Simulation summary

Formula & Method & Remark & Migration energy of the substitutional chlorine–copper vacancy complex along [1-10] [eV] & Migration energy of the substitutional chlorine–copper vacancy complex along [55-2] [eV] & Cl interstitial/interstitialcy migration energy, [1-10] direction [eV] & Cl interstitial/interstitialcy migration energy, [55-2] direction [eV] \\
\hline
Cl diffusion along the Σ27 (115)[1-10] symmetric tilt grain boundary in fcc Cu & RPBE & the same calculation in r2SCAN missed its lab check & 0.66 & 0.93 & 0.38 & 1.25 \\